DFT results

Calculations on GaScAg2Se2Te2 (No. 5) with HSE yield a mean distance from the Sc site to its 4 nearest neighbours of 2.687 Å.
Calculations on InScY4Sb6 (Cm) with r²SCAN yield a mean distance from the Sc site to its 4 nearest neighbours of 2.902 Å.